At the ωB97M-V/C-PCM//B3LYP-D4 level, the wet-etch step in which HF in water breaks the Ti-O bond of the TiO2 cluster model Ti(OH)3-OTi(OH)3 (4 additional explicit water molecules, 1 M etchant, pathway in which the metal first binds the incoming group) (remark: this method missed its lab check; the change with temperature is unreliable; the metal has fewer neighbors than in many solids, so may react far more easily than its film; the metal may hold too few waters; ωB97M-V's barriers on metals are below measured ones; forms with a further bridge, which can be much lower, were left out) shows a log10(k_Eyring/s⁻¹) per bond at 80 °C with 1 mol/L etchant of 5.0.
According to PBE0-D3(BJ)/SMD//B3LYP-D4, Si-Si scission by HF(aq) (Si model cluster: SiH(SiH3)2-SiH3) (associative pathway, 4 additional explicit waters, etchant concentration 1 mol/L) (remark: this method missed its lab check; the change with temperature is unreliable) has a log10(k_Eyring/s⁻¹) per bond at 80 °C with 1 mol/L etchant of -7.4.
At the ωB97M-V/C-PCM//B3LYP-D4 level, the aqueous cleavage of the Si-O bond of Si(OH)3-OAl(OH)3⁻ (a cluster model of a silicate of Al) by HF with H3O⁺ (associative reaction path, 1 M etchant as a preformed complex, 3 added explicit waters) (remark: this method missed its lab check; the change with temperature is unreliable; the metal has fewer neighbors than in many solids, so may react far more easily than its film; the metal may hold too few waters; forms with a further bridge, which can be much lower, were left out) shows a common logarithm of the transition-state theory (TST) rate per bond per second with 1 molar pre-associated etchant at 80 °C of 4.2.
According to r2SCAN-D4/SMD//B3LYP-D4, aqueous-phase oxidation of the Ge-Ge bond of GeH(GeH3)2-GeH3 (Ge cluster model) by H2O2 + HCl (1 mol dm⁻³ preassociated etchant, 3 further water molecules treated explicitly, oxidation in one elementary step) (remark: this method missed its lab check; the change with temperature is unreliable; ωB97M-V's barriers for Ge and SiGe are far above those from measured etch rates) has a common logarithm of the transition-state theory (TST) rate per bond per second with 1 molar pre-associated etchant at 80 °C of -2.7.
At the ωB97M-V/C-PCM//B3LYP-D4 level, the aqueous cleavage of the Ge-Ge bond of GeH-Ge at a corner of a ten-atom cage cut from germanium and capped with H, as on a (111) face (a cluster model of germanium) by water (direct reaction in pure water with 3 more waters included explicitly, no intermediate adduct) (remark: this method missed its lab check; the change with temperature is unreliable; rough, as its top isn't a saddle; ωB97M-V's barriers for Ge and SiGe are far above those from measured etch rates) shows a lg(k/s⁻¹) per bond from Eyring theory in pure H2O at 80 °C of -15.0 and a lg(k/s⁻¹) per bond from Eyring theory in pure H2O at 160 °C of -11.3.
According to LC-ωPBE-D3(BJ)/SMD//B3LYP-D4, the attack of two HF molecules in water that cleaves the Si–O bond of Si(OSiH3)3-OSiH3 (a molecular model of SiO2) (associative reaction path, 1 M etchant as a preformed complex, 3 added explicit waters) (remark: this method missed its lab check; the change with temperature is unreliable) has a common logarithm of the transition-state theory (TST) rate per bond per second with 1 molar pre-associated etchant at 80 °C of 0.4.
At the LC-ωPBE-D3(BJ)/SMD//B3LYP-D4 level, the aqueous cleavage of the Si-N bond of Si(SiH3)3-NHSiH3 (a cluster model of silicon-rich nitride) by HF with H3O⁺ (associative reaction path, 1 M etchant as a preformed complex, 3 added explicit waters) (remark: this method missed its lab check; the change with temperature is unreliable; ωB97M-V's Si-N barriers are far below those from measured etch rates) shows a common logarithm of the transition-state theory (TST) rate per bond per second with 1 molar pre-associated etchant at 80 °C of 9.5.
According to ωB97M-V/C-PCM//B3LYP-D4, Sn–O bond cleavage in Sn(CH3)(OH)2-OSn(OH)2CH3 (tin-oxo photoresist cluster model) by H3PO4 in aqueous solution (3 additional explicit water molecules, 1 M etchant, pathway in which the metal first binds the incoming group) (remark: this method missed its lab check; the change with temperature is unreliable; a deeper minimum may come first, from which it would be higher; rough, as its top isn't a saddle; the metal has fewer neighbors than in many solids, so may react far more easily than its film; the metal may hold too few waters; ωB97M-V's barriers on metals are below measured ones; forms with a further bridge, which can be much lower, were left out) has a log10(k_Eyring/s⁻¹) per bond at 80 °C with 1 mol/L etchant of 10.0 and a log10(k_Eyring/s⁻¹) per bond at 160 °C with 1 mol/L etchant of 10.7.